HSE06 gives an O vacancy near the interface of orthorhombic HfO2(100) on amorphous Al2O3 (1.3 Å from interface 1 in a-Al2O3, coordinated by 3 Al) (remark: one site in one model; shallow levels aren't counted; includes a wider rearrangement of the stack; a lower structure may be missing) a stable charge with the Fermi level at the VBM of orthorhombic HfO2 of 2 e and a stable charge with the Fermi level at the CBM of orthorhombic HfO2 of 0.00 e. ωB97M-V/C-PCM//B3LYP-D4 predicts that Ge–O bond cleavage by aqueous F⁻ in Ge(OH)3-OSiH3 (a cluster model of SiGe oxide) (no additional explicit waters, 1 M etchant, associative pathway) (remark: this method missed its lab check; with so few waters the separated reactants lie too high, so the etchant seems too reactive) has a Gibbs energy of the reactant complex relative to the separated reactants (25 °C) of -40.7 kJ/mol, a Gibbs energy of the first transition state relative to the separated reactants (Ge-F forms, 25 °C) of -34.2 kJ/mol, a Gibbs energy of the intermediate relative to the separated reactants (adduct, 25 °C) of -79.0 kJ/mol, a Gibbs energy of the second transition state relative to the separated reactants (Ge-O breaks, 25 °C) of -7.9 kJ/mol and a Gibbs energy of the product complex relative to the separated reactants (25 °C) of -14.7 kJ/mol. r²SCAN predicts that Cd migration by the vacancy mechanism in NbN (P-6m2) (on Nb's site, paired with a vacancy of Nb) has a Bader charge of Cd (at the transition state) of 0.89 e, a magnetic moment of Cd (at the transition state) of 0.06 μB, a relaxation volume (at the transition state) of 1.3 Å³, a shortest Cd-N distance (at the transition state) of 2.30 Å and a shortest Cd-Nb distance (at the transition state) of 2.85 Å. rev-vdW-DF2 on r2SCAN+rVV10 geometries predicts that Pb adatom on free-standing O-doped 1H-MoTe2 monolayer (one upper-face Te replaced by O) (remark: not checked against measurements; the saddle is unconfirmed; assumes that the spin changes freely) has a barrier to pass through the sheet from where it lands (from above) of 2.88 eV and a barrier to pass through the sheet from where it lands (from below) of 2.63 eV. r2SCAN on HSE06 geometries gives Hf on Ge's site next to interstitial H in alpha-quartz GeO2 (P3121) (charge 0, spin 1/2, about C1 symmetry, nucleus: O with 2 Ge at 1.73 to 1.76 Å, 1.76 Å from the atom with the most spin) (remark: this charge is never the stable one; in a test radical the isotropic part was over 25% off the all-electron value) an isotropic ¹⁷O hyperfine coupling a of -34.5 MHz and an axial ¹⁷O hyperfine coupling b (A∥ = a + 2b) of -9.34 MHz. r2SCAN on r2SCAN+rVV10 geometries gives a surface O atom (bonded to Si, and to W of the adsorbate; 1.1 Å below the adsorbate-free surface's top heavy atom) beside intact adsorbed WF6 on amorphous Si2N2O terminated with 1.7 NH2, 3.4 OH and 3.4 NH per nm² (at a coverage of 0.85/nm²) (remark: one small patch, and a learned potential made the glass; the surface is metastable, as it has a lower form; a bond of the surface opens) a Bader charge of O (ground state) of -1.30 e and a Bader charge of O (with the core hole, counting its charge) of -0.80 e. RPBE//rev-vdW-DF2 predicts that SiH2F/NiSi(010) (Ni/Si-terminated, axis convention b < a < c) (remark: the same calculation in rev-vdW-DF2 missed its lab check; a bond is so stretched that an adsorbate may be little more than its pieces; some starts fell apart, so it may be short-lived) has a formation energy (against HF(g), SiH4(g) and H2(g)) of -1.50 eV. PBEsol on r2SCAN geometries predicts that substitutional bismuth (Bi_{Zr}) in zirconium (Zr) (P6_3/mmc) (remark: not checked against measurements) has a solution energy (against bulk Bi) of -0.82 eV. r2SCAN+rVV10//rev-vdW-DF2 gives the decomposition of chemisorbed or physisorbed SiClF2 to surface-bound SiClF and F on Co/Si-terminated CoSi2(110) (remark: the same calculation in rev-vdW-DF2 missed its lab check) an activation barrier from the adsorbed reactant of 0.44 eV. HSE06 ΔSCF gives an In atom (bonded to 5 O at 2.06 to 2.22 Å and 1 Cl at 2.45 Å; bonded to the added Cl; 4.0 Å into the bixbyite In2O3 from the interface) at an O vacancy with added Cl (charge +1; 2.5 Å into the bixbyite In2O3 from the interface) in a stack of bixbyite-In2O3(001)/a-Al2O3 heterostructure (remark: atoms' shifts narrowly missed their lab check; one small model of the interface; includes a wider rearrangement of the stack) a core-level In 3d binding-energy shift (relative to the same atom without the defect) of 0.51 eV. r2SCAN+rVV10 on rev-vdW-DF2 geometries gives an ordered monolayer of the silanetriol C6H8O3Si (O-H* + R-Si(OH)3 → O-Si(OH)2R* + H2O, R = phenyl) on hydroxylated rutile SnO2(110), with 4.7 terminal OH and 4.7 bridging OH per nm² (coverage 3.11 molecules nm⁻², 2 per surface cell) (remark: not checked against measurements; sensitive to the slab's thickness; the silanes aren't cross-linked; includes a rearrangement of the surface) a reaction energy per molecule (from the uncoated surface and the gas, negative if favourable) of -0.82 eV. HSE06 on r2SCAN geometries predicts that an In atom (bonded to 5 O and 1 H; to 6 O without the defect; 2.20 Å from the defect) at an O vacancy holding one H (charge -1; as H on metal; the missing O was bonded to 2 In, 1 Ga and 1 Zn; nearest metals Zn at 1.8 Å, Ga at 2.0 Å, In at 2.2 Å, In at 2.6 Å and In at 3.3 Å) in amorphous 3:2:1 indium-gallium-zinc oxide (remark: such values missed their lab check, which had only other elements; a learned potential made the glass; it may ionize in a larger cell; metals trap two of the electrons, and in HSE06 such forms are almost never as stable as charge +1; includes a lasting rearrangement of the glass) has a quadrupole coupling C_Q of ¹¹⁵In of 260 MHz. r²SCAN gives an O atom (bonded to 3 Ga; 3.81 Å from the defect) at interstitial H (charge -1; as a hydroxyl; nearest metals Ga at 2.4 Å, Ga at 2.5 Å, Ga at 2.5 Å, Ga at 2.6 Å and Zn at 2.6 Å) in amorphous Ga-Zn-O with Ga:Zn = 5:1 (remark: such values missed their lab check; a learned potential made the glass; metals trap two of the electrons; includes a lasting rearrangement of the glass) a quadrupole coupling C_Q of ¹⁷O of 5.22 MHz and a field-gradient asymmetry η of 0.18. DD-PBE0 on HSE06 geometries gives the magnesium-boron pair (Mg_{Ga}–B_{Ga}) in gallium(III) nitride (GaN) (charge 0, spin 1/2, about C1 symmetry, nucleus: Ga with 4 N at 1.92 to 1.94 Å, 1.93 Å from the atom with the most spin) (remark: the isotropic part lacks core polarization) an isotropic ⁶⁹Ga hyperfine coupling a of -101 MHz and an axial ⁶⁹Ga hyperfine coupling b (A∥ = a + 2b) of -1.15 MHz. HSE06 gives silicon-site germanium (Ge_{Si}) in alpha-trisilicon tetranitride (Wyckoff position 6c, 4-fold coordinated by N, mean distance 1.74 Å, elemental reservoirs) (remark: not checked against measurements) a formation energy with Fermi level at valence band top (charge -4) of 24.48 eV. harmonic transition-state theory on optB88-vdW//rev-vdW-DF2 gives the reaction cyclo[CH2CH2CH2CHCH]* → cyclo[CH2CH2CHCHCH]* + H* on Mo/N-terminated β-Mo2N(001) (remark: the same calculation in rev-vdW-DF2 missed its lab check on barriers) a log10 of the forward rate constant in s⁻¹ (200 °C) of 9.6, a log10 of the forward rate constant in s⁻¹ (300 °C) of 10.1, a log10 of the forward rate constant in s⁻¹ (400 °C) of 10.5, a log10 of the backward rate constant in s⁻¹ (300 °C, per site at unit coverages) of 6.3 and a log10 of the reaction probability per collision from the gas (300 °C) of 0.0.